Q: What does r²SCAN+rVV10 give for Ba6HORb2Sb5 [I4/mcm]?
A: The √⟨u²⟩ per Cartesian component for Rb at 298 K is 0.158 Å, the √⟨u²⟩ per Cartesian component for Ba at 298 K is 0.123 Å, the √⟨u²⟩ per Cartesian component for Sb at 298 K is 0.122 Å, the √⟨u²⟩ per Cartesian component for O at 298 K is 0.122 Å and the √⟨u²⟩ per Cartesian component for H at 298 K is 0.231 Å.

Task: estimate the DFT-PBEsol result for Ca2Ni7P4 [Pmn21].
Answer: ħω_p,a 2.7 eV, plasma frequency along the b axis 1.5 eV and c-axis plasma frequency 1.2 eV

Q: What does DFT-PBEsol give for Rh3Si4 [Pnma]?
A: The ρ(300 K) is 29 uOhm cm.

Task: estimate the r²SCAN+U result for MnGa2O4 [I-4] (remark: without LO-TO splitting).
Answer: highest Γ-point phonon frequency 727 cm-1